First-principles data

Compound  Symmetry  Case  Functional  Remark  Ballistic conductance projected onto the under-coordinated atoms, normalised to the total [%]
nickel disilicide  Fm-3m  free-standing [110] nanowire (d = 0.81 nm), 15 atoms per unit cell, composition Ni5Si10, T = 300 K, transport along the wire axis, projected onto atomic spheres  DFT-r2SCAN  magnetic here, unlike the bulk, perhaps spuriously; another spin state competes  86.0
aluminum  Fm-3m  free-standing [110] nanowire (d = 0.76 nm), resolved by projection on spheres around the atoms, axial current, 300 K, 8 atoms in the 1D unit cell  DFT-r2SCAN  another spin state competes  91.0